First-principles data

Compound, Space group, System, Functional, Remark, Specific surface energy [J/m^2], lab value
MgAuIn, P-62m, (10-11) facet, DFT (r2SCAN), -, 0.69, -
yttrium(III) selenide, Fddd, (0 1 0) facet, r2SCAN+rVV10, -, 0.61, -
CrAl3, I4/mmm, (213) surface, DFT (r2SCAN), -, 1.60, -
ordered Cd0.2Zn0.8Te, I-4, (1 2 0) facet, r2SCAN+rVV10, -, 0.42, -
Na2TiNbSi2O8(PO4), Cc, (111) surface, DFT (r2SCAN), -, 1.04, -
Cu2SnTe3, Imm2, (1 1 2) facet, r2SCAN+rVV10, -, 0.49, -
Mn5Co6As, Cmmm, (1 0 0) facet, DFT (r2SCAN), -, 2.23, -
TiTaN, P3m1, (01-12) surface, DFT (r2SCAN), -, 2.85, -
Sr2Ga2S5, Pbca, (2 1 0) facet, DFT (r2SCAN), perhaps lowered by a distortion, 0.61, -
Y2Zr2N3, R-3m, (01-18) facet, DFT (r2SCAN), -, 1.20, -
LaNiSi2, Cmcm, "(0 0 1) facet, non-spin-polarized", DFT-PBEsol, -, 1.49, -
CaGe3Se4, R3m, (10-11) surface, DFT (r2SCAN), -, 0.34, -
β-gallium, -, (0 1 1) facet, DFT (r2SCAN), -, 0.50, Ga (Cmce): mean surface energy 0.767 J/m² (283 to 293 K)
NiCuAl, P4mm, "(1 1 1) facet, non-spin-polarized", DFT (r2SCAN), -, 1.85, -
cubic SrTiO3, Pm-3m, (211) surface, r2SCAN+rVV10, -, 1.48, -
Na2(O2)Br, C2/c, (3 1 -1) facet, r2SCAN+rVV10, -, 0.25, -
HfNi4As2, P4_2/mnm, "(2 0 1) facet, non-spin-polarized", DFT (r2SCAN), -, 1.57, -
Fe6BC, Pmc2_1, (0 1 1) facet, DFT (r2SCAN), -, 2.45, -
Ga5GeAs3Te, P1, (2 -1 0) facet, r2SCAN+rVV10, -, 0.81, -
Cu2Se3, Fdd2, (1 1 1) facet, DFT (r2SCAN), -, 0.09, -
Pr2TiO5, Pnma, (0 1 0) facet, DFT (r2SCAN), -, 0.98, -
Ag2CdSiTe2Se2, C2, (1 0 -1) facet, r2SCAN+rVV10, -, 0.42, -
InGa2AlO6, C2/c, (010) surface, DFT (r2SCAN), -, 1.34, -
AgCu2AsTe4, I-4, (2 1 3) facet, r2SCAN+rVV10, -, 0.42, -
LiCdGaS3, Cm, (0 1 0) facet, DFT (r2SCAN), -, 0.44, -
In2BiAs, P-4m2, (1 1 2) facet, r2SCAN+rVV10, -, 0.48, -
SrGa2B2O7, Cmcm, (001) surface, DFT (r2SCAN), -, 1.05, -
beta-lithium gallate, -, (1 1 0) facet, DFT (r2SCAN), may be polar, 1.57, -
Ag2MgSiTe4, I-42m, (1 0 2) facet, r2SCAN+rVV10, -, 0.42, -
ordered Hf0.5Ti0.5W2, F-43m, (2 1 1) facet, DFT (r2SCAN), -, 3.30, -
Li2InAlTe4, I-4, (110) surface, DFT (r2SCAN), -, 0.37, -
Sc3IrZn2, P-3m1, (10-10) facet, DFT (r2SCAN), -, 1.57, -